crystal, space group, method, remark, heat of formation [eV per atom]
ordered Cs₀.₅Rb₀.₅Na₂As₀.₇₅P₀.₂₅, "Fmm2, no. 42", WC, doubtful: it includes the strain energy of another functional's geometry, -0.35